First-principles data

Sc8P4Se3 (space group C2/m) by r2SCAN meta-GGA → λ at the reflectance dip 570 nm, R at the reflectance dip 26 %
KMn2SnBr8 (space group P-3) by r2SCAN+U+rVV10 → energy above the convex hull 127 meV per atom, crystal density 3.93 g/cm3, spin-orbit-corrected formation energy per atom -1.113 eV atom⁻¹
Pd8Pt (space group I4/mmm) by r2SCAN meta-GGA → cell volume per atom 15.0 Å3/atom
orthorhombic TaMoCo (space group Ima2) by r2SCAN meta-GGA → imaginary part of the dielectric constant due to interband transitions at 3 eV 23, imaginary part of the dielectric constant due to interband transitions at 5 eV 14
orthorhombic YMg$_{14}$Al (space group Amm2) by r2SCAN meta-GGA → unscreened Drude plasma energy 4.25 eV, minimum Drude plasma frequency over polarization directions 3.29 eV, lowest plasmon excitation energy 11.31 eV, LSPR quality factor −ε′/ε″ (λ = 633 nm) 1.7, solar absorptance α$_{s}$ (opaque) 17 %, visible transmittance T$_{vis}$ at a film thickness of 10 nm 23 %
tetragonal Ba$_{2}$InGa$_{3}$Sn$_{4}$ (space group P$\bar{4}$m2) by r2SCAN meta-GGA → ρλ along the worst axis 117 ×10⁻¹⁶ Ω m²
CsSrNp2O7 (space group P4/mmm) by HSE06 hybrid DFT → computed band gap 2.25 eV
Cm2SiBr2 (space group P-3m1) by r2SCAN+rVV10 → net magnetisation 14 μB per formula unit, magnetization 1.09 T, spin polarization at the Fermi level 100 %